{"compound": "HRhS2", "space_group": "Pmn21", "system": "sheet, 2 layers", "method": "TPSS", "electron affinity (EA) [eV]": 4.73}
{"compound": "TaNbAl2", "space_group": "No. 123", "method": "DFT (PBEsol)", "mean density of states in a window of roughly ±0.4 eV centred on EF [states/eV per atom]": 0.486}
{"compound": "CuTeSe", "space_group": "No. 198", "method": "DFT (PBEsol)", "mean density of states in a window of roughly ±0.4 eV centred on EF [states/eV per atom]": 0.616}
{"compound": "ZrTi2Al5", "space_group": "I4/mmm", "system": "Ge substituting for Al (next to 8 Al and 4 Zr), 1 in 25", "method": "vdW-DF-C09", "remark": "doubtful: it includes the strain energy of another functional's geometry", "substitutional energy [eV]": 0.02}